Relaxed structures from a DFT study of C on Sb's site at the Sb core of the 30° Shockley partial in GaSb (F-43m)

They can include metastable forms and reference structures, such as a clean host or a free molecule. Learned potentials proposed many of the starting structures, and made any amorphous part.

The defect in the dipole's cell (CGa288Sb287), relaxed in r2SCAN:
576
Lattice="23.1983 -21.2788 1.0439 21.9976 21.2788 -0.9209 0 0 17.3492" pbc="T T T"
Sb 13.519 10.182 -0.388
Ga 31.045 11.165 -0.357
Sb 18.602 6.634 -0.2
Sb 26.131 6.638 -0.167
Ga 21.113 7.513 -0.166
Ga 28.625 7.527 -0.226
Sb 21.092 10.169 -0.18
Sb 28.593 10.181 -0.23
Ga 16.045 11.054 -0.25
Ga 23.6 11.054 -0.177
Sb 16.074 13.719 -0.219
Ga 26.101 14.601 -0.194
Sb 26.272 17.242 -0.166
Sb 23.706 3.09 -0.079
Ga 18.661 3.979 -0.128
Ga 26.2 3.982 -0.107
Sb 23.604 13.707 -0.138
Ga 18.599 14.594 -0.147
Sb 18.673 17.253 -0.054
Ga 16.433 0.439 0.05
Ga 21.199 18.146 -0.031
Sb 13.986 -0.491 0.132
Ga 23.823 0.434 0.051
Ga 6.884 -3.382 0.275
Ga 13.923 -3.152 0.254
Ga 29.064 -3.094 0.265
Sb 31.694 -7.503 0.435
Sb 11.491 -4.223 0.43
Sb 34.232 -3.876 0.435
Ga 11.585 -6.825 0.508
Ga 34.213 -6.564 0.536
Sb 9.024 -7.46 0.559
Sb 6.691 -0.62 0.847
Ga 36.781 -3.035 0.93
Ga 4.285 0.407 1.023
Sb 44.604 -0.464 1.179
Ga 42.129 0.443 1.251
Sb 4.601 3.068 1.3
Sb 36.938 -0.388 1.414
Ga 7.131 3.993 1.383
Sb 7.183 6.652 1.485
Ga 37.32 4.06 1.622
Sb 37.354 6.698 1.66
Ga 9.72 7.498 1.693
Sb 12.355 3.039 1.832
Sb 34.832 3.229 1.826
Ga 32.347 7.615 1.785
Sb 32.314 10.265 1.793
Ga 12.258 11.097 1.754
Ga 14.859 3.971 1.949
Sb 14.81 6.633 1.861
Sb 29.885 6.651 1.933
Sb 17.316 10.178 1.932
Ga 27.341 11.056 1.948
Sb 10.364 -0.715 1.991
Ga 29.948 3.993 2.004
Sb 22.371 6.626 2.013
Ga 17.328 7.517 1.954
Ga 24.873 7.51 2.004
Sb 24.845 10.163 1.991
Ga 19.834 11.056 1.985
Sb 19.853 13.716 2.025
Sb 27.343 13.703 1.965
Ga 22.367 14.6 2.037
Ga 25.018 18.142 2.047
Sb 32.522 -0.432 2.133
Sb 19.933 3.088 2.065
Sb 27.462 3.096 2.065
Ga 22.436 3.971 2.077
Sb 22.479 17.256 2.103
Sb 25.127 -0.451 2.21
Ga 12.713 0.426 2.25
Ga 20.078 0.436 2.238
Ga 27.62 0.44 2.168
Ga 22.778 -17.274 2.347
Sb 17.587 -0.454 2.28
Sb 20.271 -18.169 2.384
Sb 22.84 -14.617 2.433
Ga 25.354 -13.738 2.441
Ga 22.827 -6.644 2.44
Sb 15.196 -4.006 2.441
Sb 22.76 -3.987 2.368
Ga 17.694 -3.11 2.375
Ga 25.265 -3.106 2.374
Ga 17.85 -13.708 2.497
Sb 17.852 -11.058 2.523
Sb 25.373 -11.076 2.474
Ga 20.351 -10.178 2.475
Ga 27.887 -10.19 2.522
Sb 20.324 -7.523 2.455
Sb 27.878 -7.528 2.495
Ga 15.296 -6.658 2.53
Sb 30.353 -3.977 2.478
Ga 32.866 -3.051 2.532
Ga 30.394 -6.639 2.577
Ga 10.326 -3.303 2.615
Sb 32.944 -11.099 2.686
Ga 12.84 -10.213 2.659
Sb 12.822 -7.577 2.691
Sb 35.48 -7.5 2.741
Sb 7.817 -4.065 2.732
Ga 34.81 0.716 2.667
Ga 7.847 -6.697 2.815
Ga 8.09 0.389 2.933
Ga 38.014 -6.654 2.982
Sb 38.075 -3.99 3.074
Ga 40.626 -3.129 3.166
Sb 3.079 -0.47 3.202
Ga 0.602 0.442 3.277
Sb 40.894 -0.473 3.404
Ga 38.426 0.397 3.513
Sb 8.427 3.022 3.516
Sb 38.542 3.089 3.737
Ga 36.109 7.563 3.848
Ga 10.984 3.869 3.92
Sb 10.992 6.565 3.893
Ga 33.621 4.194 3.979
Sb 33.578 6.806 3.969
Ga 13.512 7.495 4.004
Sb 13.519 10.178 3.95
Ga 31.089 11.071 4.019
Sb 18.595 6.629 4.14
Ga 28.632 7.526 4.11
Sb 28.595 10.176 4.105
Ga 16.042 11.061 4.089
Sb 16.068 13.73 4.122
Sb 16.144 3.087 4.161
Sb 31.208 3.101 4.157
Ga 18.658 3.971 4.215
Ga 26.2 3.973 4.23
Sb 26.138 6.628 4.17
Ga 21.107 7.508 4.174
Sb 21.088 10.166 4.158
Ga 23.595 11.05 4.163
Sb 23.612 13.707 4.197
Ga 18.595 14.597 4.196
Ga 26.121 14.584 4.158
Sb 26.174 17.243 4.235
Ga 31.277 0.417 4.311
Sb 23.707 3.087 4.256
Sb 18.679 17.256 4.286
Ga 21.213 18.146 4.292
Sb 21.38 -0.452 4.393
Sb 28.805 -0.451 4.392
Ga 16.276 0.439 4.424
Ga 23.869 0.434 4.371
Sb 24.015 -18.172 4.507
Ga 26.544 -17.288 4.509
Sb 18.982 -3.992 4.545
Ga 21.481 -3.107 4.52
Sb 13.775 -0.481 4.535
Ga 19.027 -17.273 4.57
Sb 19.086 -14.614 4.648
Sb 26.606 -14.624 4.611
Ga 21.588 -13.727 4.609
Sb 21.6 -11.068 4.642
Ga 24.109 -10.189 4.639
Sb 24.087 -7.53 4.619
Ga 26.598 -6.652 4.648
Ga 19.066 -6.645 4.624
Sb 26.537 -3.994 4.568
Ga 13.987 -3.133 4.639
Ga 29.047 -3.098 4.609
Ga 29.124 -13.726 4.685
Sb 29.159 -11.061 4.707
Ga 16.597 -10.178 4.699
Sb 16.572 -7.528 4.685
Sb 14.112 -11.084 4.794
Ga 31.686 -10.179 4.828
Sb 31.7 -7.5 4.771
Sb 34.254 -3.877 4.771
Ga 11.543 -6.659 4.852
Ga 34.222 -6.564 4.871
Sb 11.507 -3.993 4.865
Sb 9.064 -7.564 4.98
Ga 6.679 -3.154 5.026
Ga 36.827 -3.076 5.249
Sb 6.927 -0.489 5.193
Ga 34.897 0.718 5.181
Ga 4.431 0.438 5.329
Sb 44.531 -0.463 5.548
Ga 42.049 0.443 5.635
Sb 4.603 3.098 5.63
Sb 37.181 -0.455 5.698
Ga 7.147 3.96 5.682
Sb 7.197 6.631 5.802
Ga 37.345 4.066 5.921
Sb 37.361 6.703 5.998
Ga 9.725 7.495 6.022
Sb 34.867 3.223 6.076
Ga 12.26 11.099 6.091
Sb 12.314 3.02 6.187
Sb 14.796 6.616 6.205
Ga 32.35 7.588 6.185
Sb 32.332 10.222 6.187
Ga 14.838 3.948 6.293
Ga 29.936 3.992 6.306
Sb 22.374 6.626 6.349
Sb 29.877 6.647 6.277
Ga 17.317 7.505 6.293
Ga 24.876 7.506 6.337
Sb 17.31 10.169 6.267
Sb 24.843 10.159 6.328
Ga 19.828 11.046 6.324
Ga 27.342 11.037 6.29
Sb 27.329 13.685 6.327
Sb 32.746 -0.372 6.414
Sb 19.941 3.09 6.403
Sb 27.453 3.091 6.407
Ga 22.442 3.971 6.414
Sb 19.855 13.706 6.359
Ga 22.369 14.591 6.376
Ga 24.946 18.153 6.43
Ga 20.111 0.439 6.537
Sb 22.437 17.25 6.458
Sb 17.631 -0.458 6.557
Sb 25.088 -0.457 6.576
Ga 27.569 0.436 6.551
Sb 20.258 -18.169 6.725
Ga 22.768 -17.272 6.686
Sb 22.743 -3.99 6.71
Ga 17.739 -3.112 6.718
Ga 25.25 -3.11 6.714
Sb 22.834 -14.614 6.771
Ga 17.854 -13.702 6.829
Ga 25.348 -13.729 6.778
Sb 25.375 -11.068 6.81
Ga 20.348 -10.176 6.815
Sb 20.319 -7.521 6.8
Sb 27.888 -7.518 6.832
Ga 22.822 -6.646 6.782
Sb 15.259 -4.013 6.799
Sb 30.376 -3.954 6.809
Ga 12.56 0.413 6.762
Sb 17.848 -11.051 6.863
Ga 27.891 -10.182 6.864
Ga 15.314 -6.666 6.862
Ga 30.408 -6.622 6.91
Ga 32.894 -3.01 6.852
Sb 32.947 -11.101 7.022
Ga 12.847 -10.225 6.966
Sb 12.835 -7.588 6.961
Sb 35.479 -7.498 7.082
Ga 10.297 -3.273 7.143
Ga 7.82 -6.71 7.175
Sb 7.804 -4.073 7.249
Ga 38.01 -6.647 7.333
Sb 38.072 -3.982 7.439
Ga 40.629 -3.118 7.517
Sb 3.124 -0.456 7.479
Ga 7.94 0.459 7.5
Ga 0.648 0.449 7.564
Sb 10.291 -0.682 7.757
Sb 40.783 -0.453 7.8
Ga 38.291 0.482 7.948
Sb 8.393 3.076 7.885
Sb 38.516 3.142 8.087
Sb 10.984 6.576 8.236
Ga 36.106 7.574 8.188
Ga 10.973 3.887 8.275
Ga 33.637 4.033 8.305
Sb 33.614 6.694 8.32
Ga 13.507 7.499 8.344
Sb 13.519 10.179 8.288
Ga 16.046 11.054 8.426
Ga 31.071 11.085 8.367
Sb 16.16 3.083 8.497
Sb 31.174 3.13 8.487
Ga 18.663 3.981 8.549
Sb 18.602 6.636 8.477
Sb 26.127 6.628 8.511
Ga 21.112 7.511 8.512
Ga 28.622 7.514 8.455
Sb 21.088 10.167 8.497
Sb 28.59 10.164 8.452
Ga 23.595 11.047 8.503
Sb 16.079 13.721 8.455
Sb 23.603 13.703 8.543
Ga 18.605 14.595 8.53
Ga 26.106 14.581 8.518
Ga 31.403 0.485 8.557
Sb 23.703 3.085 8.598
Ga 26.198 3.975 8.57
Sb 26.141 17.235 8.592
Sb 18.698 17.254 8.628
Sb 21.329 -0.453 8.747
Sb 28.909 -0.441 8.69
Ga 16.449 0.444 8.733
Ga 23.82 0.431 8.727
Ga 21.235 18.147 8.666
Sb 24.02 -18.167 8.838
Ga 26.541 -17.273 8.848
Sb 14.008 -0.489 8.825
Ga 19.026 -17.27 8.914
Sb 26.608 -14.615 8.944
Ga 21.586 -13.728 8.949
Sb 18.975 -3.988 8.911
Sb 26.546 -3.984 8.9
Ga 21.475 -3.107 8.872
Ga 29.061 -3.093 8.938
Sb 19.082 -14.611 8.987
Ga 29.137 -13.751 9.014
Sb 21.604 -11.068 8.978
Sb 29.163 -11.079 9.04
Ga 16.587 -10.181 9.044
Ga 24.112 -10.188 8.978
Sb 16.557 -7.529 9.037
Sb 24.095 -7.528 8.955
Ga 19.053 -6.644 8.969
Ga 26.605 -6.643 8.982
Ga 14.018 -3.153 8.983
Sb 14.088 -11.058 9.143
Sb 31.695 -7.504 9.109
Sb 34.236 -3.876 9.107
Ga 31.685 -10.185 9.163
Ga 11.607 -6.833 9.178
Ga 34.214 -6.564 9.21
Sb 11.612 -4.223 9.191
Sb 9.071 -7.565 9.325
Ga 6.628 -3.145 9.512
Ga 36.787 -3.036 9.601
Sb 6.663 -0.466 9.625
Ga 4.229 0.467 9.726
Sb 44.618 -0.461 9.863
Ga 42.138 0.441 9.927
Sb 4.573 3.11 9.979
Sb 36.941 -0.39 10.086
Ga 7.132 3.961 10.06
Sb 7.186 6.63 10.16
Ga 37.321 4.058 10.298
Sb 37.355 6.696 10.337
Ga 9.718 7.491 10.37
Ga 12.257 11.093 10.429
Sb 12.349 3.035 10.51
Sb 34.833 3.227 10.501
Sb 14.808 6.631 10.538
Ga 32.349 7.615 10.492
Sb 32.318 10.263 10.536
Ga 14.854 3.969 10.625
Sb 29.886 6.652 10.617
Ga 17.326 7.516 10.631
Sb 17.315 10.177 10.609
Ga 27.343 11.058 10.628
Sb 10.361 -0.714 10.688
Sb 19.934 3.089 10.743
Sb 27.462 3.097 10.743
Ga 29.948 3.994 10.683
Sb 22.372 6.627 10.69
Ga 24.874 7.512 10.68
Sb 24.847 10.165 10.669
Ga 19.833 11.055 10.665
Sb 19.854 13.716 10.703
Sb 27.347 13.705 10.673
Ga 22.369 14.599 10.725
Sb 32.522 -0.432 10.806
Ga 27.62 0.441 10.844
Ga 22.437 3.972 10.753
Sb 22.48 17.255 10.834
Ga 25.018 18.142 10.833
Sb 25.127 -0.451 10.886
Ga 12.715 0.424 10.936
Ga 20.084 0.438 10.917
Ga 22.778 -17.273 11.025
Sb 22.762 -3.988 11.045
Ga 25.266 -3.105 11.049
Sb 17.595 -0.454 10.965
Sb 20.273 -18.17 11.058
Sb 22.84 -14.616 11.108
Ga 25.354 -13.737 11.121
Ga 20.352 -10.179 11.15
Sb 20.325 -7.524 11.133
Ga 22.828 -6.645 11.116
Sb 30.353 -3.977 11.15
Ga 17.709 -3.109 11.083
Ga 17.851 -13.708 11.171
Sb 17.853 -11.058 11.198
Sb 25.373 -11.075 11.15
Ga 27.888 -10.191 11.194
Sb 27.878 -7.529 11.167
Ga 15.297 -6.657 11.216
Ga 30.394 -6.639 11.25
Sb 15.215 -4.005 11.188
Ga 32.866 -3.051 11.203
Ga 12.838 -10.204 11.346
Ga 10.322 -3.309 11.316
Ga 34.812 0.713 11.337
Sb 32.943 -11.104 11.361
Sb 12.819 -7.566 11.384
Sb 35.48 -7.503 11.415
Ga 7.847 -6.682 11.524
Ga 38.014 -6.656 11.656
Sb 7.824 -4.052 11.701
Sb 38.076 -3.992 11.746
Ga 8.108 0.378 11.726
Ga 40.628 -3.131 11.838
Sb 3.082 -0.467 11.909
Ga 0.604 0.443 11.97
Sb 40.895 -0.474 12.078
Ga 38.427 0.395 12.185
Sb 8.422 3.018 12.22
Sb 38.544 3.086 12.411
Ga 36.112 7.566 12.525
Ga 10.981 3.857 12.608
Sb 10.989 6.555 12.57
Sb 13.515 10.172 12.626
Ga 33.626 4.184 12.661
Sb 33.586 6.794 12.658
Ga 13.507 7.489 12.681
Ga 31.069 11.165 12.739
Sb 16.138 3.082 12.837
Sb 31.209 3.099 12.834
Sb 18.595 6.628 12.816
Sb 26.144 6.641 12.847
Ga 28.636 7.543 12.79
Sb 21.093 10.168 12.836
Sb 28.603 10.198 12.788
Ga 16.038 11.056 12.765
Ga 23.601 11.056 12.843
Sb 16.062 13.725 12.797
Sb 23.712 3.093 12.932
Ga 18.654 3.97 12.891
Ga 26.203 3.983 12.906
Ga 21.108 7.511 12.851
Sb 23.618 13.711 12.879
Ga 18.588 14.593 12.872
Ga 26.12 14.606 12.869
Ga 23.874 0.44 13.048
Ga 31.278 0.415 12.985
Sb 18.656 17.253 12.968
Sb 26.292 17.251 12.986
Ga 21.181 18.143 12.988
Sb 28.806 -0.452 13.067
Sb 21.387 -0.449 13.07
Ga 16.272 0.435 13.103
Sb 24.014 -18.17 13.188
Ga 19.029 -17.274 13.245
Ga 26.541 -17.285 13.212
Sb 19.001 -3.993 13.237
Sb 26.54 -3.995 13.241
Ga 21.496 -3.104 13.203
Sb 13.768 -0.489 13.218
Sb 19.088 -14.616 13.322
Sb 26.605 -14.623 13.296
Ga 21.589 -13.728 13.285
Sb 21.602 -11.069 13.317
Ga 24.11 -10.191 13.316
Sb 24.089 -7.531 13.295
Ga 26.6 -6.652 13.321
Ga 19.067 -6.647 13.303
Ga 29.049 -3.099 13.283
Ga 29.125 -13.729 13.355
Sb 29.159 -11.063 13.377
Ga 16.601 -10.179 13.377
Sb 16.573 -7.53 13.367
Sb 31.7 -7.501 13.444
Sb 34.251 -3.878 13.442
Ga 13.903 -3.141 13.36
Sb 14.115 -11.08 13.474
Ga 31.685 -10.18 13.501
Ga 11.509 -6.614 13.522
Ga 34.221 -6.565 13.544
Sb 11.383 -3.955 13.643
Sb 9.016 -7.445 13.751
Ga 36.824 -3.079 13.919
Ga 34.899 0.708 13.852
Sb 6.978 -0.593 13.98
Ga 4.48 0.383 14.033
Ga 6.917 -3.34 14.248
Sb 44.519 -0.466 14.229
Ga 42.042 0.445 14.312
Sb 4.621 3.062 14.309
Sb 37.183 -0.459 14.37
Ga 7.144 3.978 14.37
Sb 7.193 6.643 14.478
Ga 37.347 4.063 14.594
Sb 37.365 6.7 14.67
Ga 9.725 7.497 14.696
Sb 34.873 3.209 14.751
Ga 12.257 11.098 14.765
Sb 12.289 2.974 14.869
Sb 14.785 6.597 14.88
Ga 32.348 7.601 14.859
Sb 17.304 10.159 14.942
Sb 32.332 10.24 14.86
Ga 14.816 3.921 14.969
Ga 29.938 3.995 14.98
Sb 22.392 6.648 15.023
Sb 29.879 6.651 14.951
Ga 17.307 7.493 14.967
Ga 24.897 7.548 15.012
Sb 24.886 10.213 15.003
Ga 19.822 11.04 14.998
Ga 27.394 11.135 14.964
Sb 19.846 13.7 15.033
Sb 27.436 13.809 15.005
Sb 32.747 -0.375 15.088
Sb 19.948 3.099 15.076
Sb 27.455 3.094 15.081
Ga 22.451 3.988 15.088
Ga 22.357 14.586 15.05
Sb 22.423 17.242 15.136
Ga 24.936 18.118 15.102
Sb 17.634 -0.454 15.231
Ga 20.115 0.446 15.211
Ga 27.572 0.439 15.226
Sb 25.092 -0.455 15.252
Sb 20.257 -18.168 15.402
Ga 22.768 -17.273 15.366
Sb 22.835 -14.615 15.448
Sb 22.757 -3.99 15.388
Ga 17.73 -3.109 15.391
Ga 25.261 -3.109 15.39
Ga 12.491 0.343 15.432
Ga 17.858 -13.704 15.504
Ga 25.349 -13.732 15.462
Sb 17.854 -11.055 15.538
Sb 25.375 -11.07 15.489
Ga 20.353 -10.178 15.491
Ga 27.891 -10.182 15.536
Sb 20.323 -7.524 15.476
Sb 27.888 -7.518 15.505
Ga 15.298 -6.669 15.536
Ga 22.825 -6.646 15.457
Sb 15.245 -4.015 15.473
Sb 30.377 -3.956 15.483
Ga 32.894 -3.013 15.526
Ga 12.845 -10.204 15.637
Sb 12.814 -7.569 15.629
Ga 30.408 -6.623 15.584
Sb 32.945 -11.101 15.696
Sb 35.475 -7.499 15.756
Ga 7.817 -6.138 15.876
C 7.834 -4.083 15.912
Ga 9.77 -3.442 15.885
Ga 38.006 -6.649 16.007
Sb 38.055 -3.984 16.114
Ga 40.603 -3.117 16.19
Sb 3.109 -0.484 16.153
Ga 0.645 0.448 16.237
Ga 7.955 0.533 16.197
Sb 10.206 -0.793 16.417
Sb 40.773 -0.453 16.474
Ga 38.284 0.483 16.623
Sb 8.404 3.125 16.57
Sb 38.515 3.143 16.762
Ga 10.983 3.901 16.95
Sb 10.99 6.585 16.909
Ga 36.108 7.574 16.857
Ga 33.64 4.025 16.973
Sb 33.62 6.685 16.98
Ga 13.51 7.504 17.017
Ga 31.406 0.483 17.231
Sb 16.157 3.079 17.169
Sb 31.175 3.127 17.159
Sb 21.332 -0.45 17.42
Sb 28.911 -0.442 17.364
Sb 24.026 -18.171 17.514
Ga 26.559 -17.301 17.527
Ga 21.48 -3.104 17.541
Ga 19.024 -17.269 17.59
Sb 26.612 -14.634 17.621
Ga 21.586 -13.728 17.625
Sb 24.097 -7.527 17.631
Ga 19.052 -6.644 17.64
Sb 18.982 -3.988 17.572
Sb 26.551 -3.985 17.577
Sb 19.083 -14.611 17.663
Ga 29.131 -13.742 17.688
Sb 21.605 -11.069 17.654
Sb 29.16 -11.072 17.714
Ga 16.59 -10.184 17.715
Ga 24.113 -10.186 17.653
Sb 16.557 -7.532 17.703
Ga 26.608 -6.644 17.657
Sb 14.091 -11.057 17.806
Ga 31.683 -10.183 17.837
